Task: estimate the r2SCAN result for antimony incorporated on the germanium sublattice (Sb_Ge) (site 2 of 2) in PtLa8Ge5 (space group I-4) (1/10 substitution).
Answer: a-axis lattice constant 9.291 angstrom, c lattice constant 9.576 angstrom, ⟨d⟩ from the doped site to its 8 NNs 3.334 angstrom and ΔV/V (per-atom volumes) 0.991 %

Q: What does PBEsol give for ZnNi2Co (space group R-3m)?
A: The a-axis lattice constant is 2.503 angstrom, the c lattice constant is 24.20 angstrom, the density is 9.173 g/cm³, the mean nearest-neighbour distance is 2.456 angstrom and the shortest interatomic distance is 2.440 angstrom.